DFT-PBEsol predicts that Sr2CN2O in R-3m has a directionally averaged hole effective mass (harmonic mean) of 0.980 m_0, a shear modulus (VRH average) of 19.90 GPa, a Young's modulus E in the Hill approximation of 54.86 GPa, a second-order elastic constant C11 of 107.4 GPa and a second-order elastic constant C12 of 48.88 GPa.
DFT (r2SCAN) predicts that InCs3P2 in Ibam (remark: doubtful) has a directionally averaged hole effective mass (harmonic mean) of 1.470 m_0.
DFT-PBEsol predicts that NiCdC2O6 in R-3 (remark: doubtful) has a directionally averaged hole effective mass (harmonic mean) of 2.137 m_0.
DFT-PBEsol predicts that GaBa2O3Cl in P4/nmm has a directionally averaged hole effective mass (harmonic mean) of 1.712 m_0, a shear modulus (VRH average) of 37.11 GPa, a Young's modulus E in the Hill approximation of 94.52 GPa, a second-order elastic constant C11 of 125.8 GPa and a second-order elastic constant C12 of 82.67 GPa.
DFT-PBEsol predicts that Be3Sr3SbAs2H3 in R3 has a directionally averaged hole effective mass (harmonic mean) of 1.521 m_0, a shear modulus (VRH average) of 48.29 GPa, a Young's modulus E in the Hill approximation of 114.0 GPa, a highest zone-center phonon frequency of the computed cell of 1436 cm-1, a ΔH_mix relative to SrBeAsH (P3m1) and SrBeSbH (P3m1) of 7.693 meV per atom and a VRH Poisson's ratio of 0.181.
r2SCAN+D3(BJ) predicts that Mo2ZrSe8 in P-3m1 has a directionally averaged hole effective mass (harmonic mean) of 0.504 m_0.
TPSS predicts that dicalcium pyrophosphate (Ca2P2O7) in C2/m has a directionally averaged hole effective mass (harmonic mean) of 2.607 m_0.
r2SCAN+rVV10 gives Ni3PtO6 in R3 a directionally averaged hole effective mass (harmonic mean) of 1.901 m_0 and a largest atomic spin magnetic moment of 1.602 μ_B.
DFT-PBEsol predicts that SrCaSn2O6 in Imm2 (remark: doubtful) has a directionally averaged hole effective mass (harmonic mean) of 1.905 m_0.
r2SCAN+D4 gives Cd2Zn3S2Se3 in R3m a directionally averaged hole effective mass (harmonic mean) of 0.410 m_0.
TASK gives Ga2CdGeO6 in P-3m1 a directionally averaged hole effective mass (harmonic mean) of 1.452 m_0.
DFT (r2SCAN) gives Al4ZnP4S in R3m a directionally averaged hole effective mass (harmonic mean) of 0.467 m_0.
mBJ gives Zn2NaCsP2 in P-3m1 a directionally averaged hole effective mass (harmonic mean) of 0.312 m_0.
mTASK gives Mg2ZnHg3Se3Te3 in Cm a directionally averaged hole effective mass (harmonic mean) of 0.231 m_0.
OFR2 predicts that GaInS2 in Ima2 has a directionally averaged hole effective mass (harmonic mean) of 0.476 m_0.
r2SCAN+rVV10 gives cadmium metastannate (CdSnO3) in Cmcm a directionally averaged hole effective mass (harmonic mean) of 2.809 m_0.
TM gives lanthanum oxytelluride (La2O2Te) in P-3m1 a directionally averaged hole effective mass (harmonic mean) of 0.556 m_0.
DFT (LDA) gives 2H-silver aluminum oxide (remark: doubtful) a directionally averaged hole effective mass (harmonic mean) of 2.464 m_0.
PBEsol+D3(BJ) predicts that Ca2OS in R-3m has a directionally averaged hole effective mass (harmonic mean) of 0.596 m_0.
DFT (r2SCAN) gives Mg2Cd3ZnS6 in C222 a directionally averaged hole effective mass (harmonic mean) of 0.506 m_0.
DFT (LDA) predicts that Zn3Pb3Te4Se2 in P1 has a directionally averaged hole effective mass (harmonic mean) of 0.325 m_0.
DFT (r2SCAN) gives RuScNaH6 in F-43m a directionally averaged hole effective mass (harmonic mean) of 5.548 m_0.
DFT (r2SCAN) gives Ga2PbCaO5 in Cm a directionally averaged hole effective mass (harmonic mean) of 1.357 m_0, a shear modulus (VRH average) of 51.94 GPa, a Young's modulus E in the Hill approximation of 137.9 GPa, a highest zone-center phonon frequency of the computed cell of 773.4 cm-1, a VRH Poisson's ratio of 0.327 and a polycrystalline P-wave velocity of 5.501 km/s.
vdW-DF2 predicts that AlB3N3P in Cm (remark: doubtful) has a directionally averaged hole effective mass (harmonic mean) of 0.441 m_0.